First-principles data

Compound  Case  Method  Result
rock-salt GaN co-doped with 4.17 at.% Mg and 4.17 at.% Ge (cation basis)  fully relaxed, single Ga$_{44}$Mg$_{2}$Ge$_{2}$N$_{48}$ SQS  r²SCAN+rVV10  effective CN of Ga 6.0; average first-shell bond length of Ga 2.104 angstrom; effective CN of Ge 6.0; average first-shell bond length of Ge 2.034 angstrom; effective CN of Mg 6.0; average first-shell bond length of Mg 2.180 angstrom
GaN, layered hexagonal, buckling suppressed by constraint, cation-site dopants Be (25%) and Si (25%)  fully relaxed, single Ga$_{24}$Be$_{12}$Si$_{12}$N$_{48}$ SQS  r²SCAN+rVV10  effective CN of Ga 3.4; average first-shell bond length of Ga 1.901 angstrom; effective CN of Be 3.1; average first-shell bond length of Be 1.730 angstrom; effective CN of Si 3.6; average first-shell bond length of Si 1.754 angstrom